DFT results

* stack of 6 WS2 monolayers in AbA/BcB/AbA/BcB/CaC/BcB order from the bottom, stacking listed bottom to top, anions in uppercase: r²SCAN+rVV10 (remark: not checked against measurements) mean electrostatic potential at layer 5's atoms minus layer 4's (from the bottom) -55.0 mV, electron transfer upward from layer 4 to layer 5 1.72 ×10¹² cm⁻², mean electrostatic potential at layer 6's atoms minus layer 5's (from the bottom) 45.9 mV, electron transfer upward from layer 5 to layer 6 -1.65 ×10¹² cm⁻²